Simulation summary

* pristine NiAl(110), surface Al atom (bonded to 6 Ni and 2 Al, and to O of the adsorbate; 0.2 Å above the adsorbate-free surface's top heavy atom) beside intact adsorbed hexafluoroacetylacetone (enol), adsorbed at a surface density of 1.08 × 10¹⁴ per cm²: RPBE ΔSCF on r2SCAN+rVV10 geometries (remark: its lab check passed, but had no case like this) Al 2p3/2 binding energy shift relative to the substrate peak 0.42 eV
* Al<sub>3</sub>Hf intermetallic [I4/mmm], Hf on Al's site paired with interstitial Al, most stable configuration found, D0_22 phase: PBEsol + dilute-defect thermodynamics (remark: not checked against measurements) effective formation energy at 300 °C in the stoichiometric crystal 2.14 eV, effective formation energy at 300 °C with 0.2 at.% excess Al 3.59 eV, effective formation energy at 300 °C with 0.2 at.% excess Hf 1.34 eV
* a 3-atom W cluster on Si0.5Ge0.5(100)-(2×1), with one H on each dimer atom, lowest form found, including any reaction with the surface: DFT-PBEsol (remark: the same calculation in r2SCAN+rVV10 missed its lab check; an atom lies within the surface; it reacts with the surface, and a lower structure may well be missing) E<sub>b</sub> = [n E<sub>adatom</sub>/slab − E<sub>cluster</sub>/slab − (n − 1) E<sub>slab</sub>]/n 1.44 eV, formation energy per atom with respect to bulk metal 2.24 eV, binding energy per atom relative to free atoms (positive = bound) 6.90 eV
* ZrCl<sub>4</sub> adsorbate on a hydroxylated monoclinic HfO<sub>2</sub>(001) surface with a bridging OH coverage of 7.6 per nm², molecular adsorption, coverage 0.95 nm⁻²: r2SCAN+rVV10 shortest Cl(adsorbate)-Hf(surface) bond length 2.64 Å, shortest Zr(adsorbate)-O(surface) bond length 2.06 Å, shortest O-H···Cl hydrogen bond length, from surface H to acceptor Cl 2.42 Å, largest change in Zr-Cl bond length on adsorption 0.409 Å